Task: estimate the LDA result for PdPtGe [I-4m2].
Answer: density of states within about 0.2 eV of the Fermi energy 0.285 states/eV per atom and ⟨vF⟩ 9.506 10⁵ m/s

Task: estimate the PBEsol result for a neutral O interstitial in Cu2In3Ga [P-4m2] (24-atom cell).
Answer: density of states within about 0.4 eV of the Fermi energy 0.330 states/eV per atom

Q: What does WC give for a (110) slab of cubic MoCoGa [F-43m, cubic] (9.8 Å film) (remark: doubtful: it includes the strain energy of another functional's geometry)?
A: The surface energy σ is 2.70 J/m2.

Q: What does r²SCAN+SOC give for a (110) slab of tetragonal TiTe4 [P4/mcc, tetragonal] (13.7 Å film)?
A: The density of states within about 0.2 eV of the Fermi energy is 0.301 states/eV per atom.

Task: estimate the PBEsol result for the (110) surface of ScPd2Pb [Fm-3m] (7.0 Å film).
Answer: density of states within about 0.2 eV of the Fermi energy 0.511 states/eV per atom

Q: What does r2SCAN give for Zn substituting for B in LiBaBO3 [P21/c] (1 in 8)?
A: The net spin magnetisation per cell is 1 Bohr magnetons and the maximum local spin moment is 0.313 Bohr magnetons.

Task: estimate the PBEsol+D3(BJ) result for trigonal BaCaAg2As2 [P-3m1, trigonal].
Answer: calculated energy gap between occupied and unoccupied states 0.000 eV

Task: estimate the r2SCAN result for the Ir_Mg defect in double perovskite MgLa2GeO6 (1 in 4).
Answer: calculated largest spacing between adjacent energy levels near the Fermi level 2.040 eV and calculated energy gap between occupied and unoccupied states 0.000 eV

Q: What does MS-PBEl give for a neutral Cu interstitial in Cd2Zn5S6Te [R3m] (42-atom cell, from the pure elements) (remark: doubtful: it includes the strain energy of another functional's geometry)?
A: The ΔEf is 2.48 eV.

Q: What does SOGGA11 give for monoclinic Ru5Ni2Pt [Cm, monoclinic] (remark: doubtful: it includes the strain energy of another functional's geometry)?
A: The Ru5Pt3–Ru5Ni3 mixing energy (C2/m endmembers as reference) is -7.320 meV per atom.

Task: estimate the r²SCAN+rVV10 result for a (110) slab of tetragonal Co2ZnSi [P4/mmm, tetragonal] (7.6 Å film).
Answer: calculated VBM–CBM gap 0.00 eV

Q: What does r2SCAN give for monoclinic Cu2HgSiSe2Te2 [C2, monoclinic]?
A: The lattice constant a is 12.72 angstrom, the lattice parameter b is 5.967 angstrom and the unit cell dimension c is 5.944 angstrom.

Q: What does r2SCAN give for a neutral Ag vacancy (next to 9 Ag and 3 Cu) in Ag2Cu3Al2 [R3m] (28-atom cell)?
A: The density of states within about 0.4 eV of the Fermi energy is 0.299 states/eV per atom.

Q: What does WC give for the neutral Cu_In defect in cubic CuInAl4O8 [F-43m, cubic] (56-atom cell) (remark: doubtful)?
A: The calculated largest spacing between adjacent energy levels near the Fermi level is 0.922 eV.

Task: estimate the r²SCAN+D3(BJ) result for the neutral Va_Zr defect in rhombohedral HfZrVS6 [R3, rhombohedral] (36-atom cell).
Answer: density of states within about 0.4 eV of the Fermi energy 0.159 states/eV per atom, net spin magnetisation per cell 0.000 Bohr magnetons and maximum local spin moment 0.000 Bohr magnetons

Task: estimate the r2SCAN result for SnGe11 [P-4m2].
Answer: lattice constant a 4.070 angstrom and unit cell dimension c 17.23 angstrom

Q: What does HSE06 give for a (010) slab of orthorhombic SnPtS2Te2 [Imm2, orthorhombic] (7.8 Å film)?
A: The calculated VBM–CBM gap is 0.61 eV.

Q: What does PET-MAD-S 1.6 (machine-learned potential) give for hexagonal Mg3Y3RhAgAu [P-6, hexagonal]?
A: The V/N is 22.5 Å³ per atom.

Q: What does PBEsol give for the Cu_Ag defect in hexagonal SrAg2Al3 [P6/mmm, hexagonal] (1 in 12)?
A: The substitution energy E_sub is 0.11 eV.

Q: What does PBEsol give for monoclinic CaEuGeAs2 [Cm, monoclinic]?
A: The total magnetic moment per atom is 1.38 μB/atom.

Q: What does LDA give for a (10-10) slab of hexagonal PdNi5 [P-62m, hexagonal] (15.1 Å film) (remark: doubtful: it includes the strain energy of another functional's geometry)?
A: The surface energy σ is 3.07 J/m2.

Task: estimate the RS-DDH result for the Cd_In defect (site 1 of 2) in monoclinic indium vanadate [C2/m, monoclinic] (1 in 4) (remark: doubtful).
Answer: calculated largest spacing between adjacent energy levels near the Fermi level 3.005 eV

Q: What does PBEsol give for orthorhombic Y2AuIn8 [Cmmm, orthorhombic]?
A: The lattice constant a is 6.607 angstrom, the lattice parameter b is 6.619 angstrom and the unit cell dimension c is 11.95 angstrom.

Task: estimate the PBEsol result for a (001) slab of orthorhombic Fe5Co6Si [Immm, orthorhombic] (17.7 Å film).
Answer: surface energy σ 2.70 J/m2

Task: estimate the r2SCAN result for a (100) slab of orthorhombic La2SnO5 [Pbam, orthorhombic] (9.8 Å film).
Answer: calculated min. direct gap 2.755 eV

Q: What does PBEsol give for a (11-20) slab of rhombohedral NiAgF2 [R-3m, rhombohedral] (7.3 Å film)?
A: The maximum local spin moment is 1.645 Bohr magnetons.

Task: estimate the PBEsol+D3 result for the neutral Al_i defect in monoclinic AlBrI2 [Cm, monoclinic] (36-atom cell, from the pure elements) (remark: doubtful: it includes the strain energy of another functional's geometry).
Answer: ΔEf 2.29 eV

Task: estimate the r2SCAN result for the neutral v_Sr defect (next to 3 Ag and 2 Pd) in orthorhombic Sr7Pd2Ag2 [Imm2, orthorhombic] (33-atom cell) (remark: doubtful: a label or description may not fit the structure that was computed).
Answer: maximum host-atom displacement 3.435 angstrom

Q: What does r2SCAN give for a (110) slab of tetragonal Mg2Y3In [P4/mmm, tetragonal] (5.3 Å film)?
A: The density of states within about 0.2 eV of the Fermi energy is 1.406 states/eV per atom.

Task: estimate the r2SCAN result for a (100) slab of tetragonal BaPdSi3 [I4mm, tetragonal] (4.4 Å film).
Answer: surface energy σ 0.81 J/m2

Q: What does r2SCAN give for the neutral Ni_Co defect in tetragonal Fe5Co4Ni [P4/m, tetragonal] (30-atom cell)?
A: The density of states within about 0.4 eV of the Fermi energy is 0.685 states/eV per atom, the DOS spin polarization near EF is -61.67 %, the net spin magnetisation per cell is 67.32 Bohr magnetons and the maximum local spin moment is 2.999 Bohr magnetons.

Q: What does OFR2 give for the In_Ge defect in hexagonal Hf3Zr2Ge3 [P6_3/mcm, hexagonal] (1 in 12)?
A: The density of states within about 0.4 eV of the Fermi energy is 0.513 states/eV per atom.